hydroxylated α-cristobalite SiO₂(101) (single silanols, 4.9 OH/nm²), reaction O-WF5* + MeOH → O-WF4(OMe)* + HF (co-reactant's ligand exchange; following O-H* + WF6 → O-WF5* + HF; the grafted W is bonded to one O of the surface), A_cell = 1.63 nm²; transition-state theory on RPBE//r²SCAN+rVV10 (remark: r2SCAN+rVV10 missed its lab check on barriers); log_10 r for barrier crossing from the gas phase (r in s⁻¹ per unoccupied site, p = 1 Torr, T = 100 °C) -15.0; log_10 r for barrier crossing from the gas phase (r in s⁻¹ per unoccupied site, p = 1 Torr, T = 200 °C) -12.0; log_10 r for barrier crossing from the gas phase (r in s⁻¹ per unoccupied site, p = 1 Torr, T = 300 °C) -10.0; log_10 r for barrier crossing from the gas phase (r in s⁻¹ per unoccupied site, p = 1 Torr, T = 400 °C) -8.6; lg(k/s⁻¹) for passage over the barrier from the adsorbed state at 100 °C -9.0; lg(k/s⁻¹) for passage over the barrier from the adsorbed state at 200 °C -5.0
H-passivated Ge(111), one H per top Ge, reaction Ge-H* + WF6 → Ge-WF5* + HF (ligand exchange on a hydrogen-ended surface), in-plane supercell area 1.25 nm²; transition-state theory on RPBE//r²SCAN+rVV10 (remark: not checked against measurements); lg(r/s⁻¹) per free surface site, gas → TS, 1 Torr, 100 °C -28.6; lg(r/s⁻¹) per free surface site, gas → TS, 1 Torr, 200 °C -22.2; lg(r/s⁻¹) per free surface site, gas → TS, 1 Torr, 300 °C -18.0; lg(r/s⁻¹) per free surface site, gas → TS, 1 Torr, 400 °C -15.0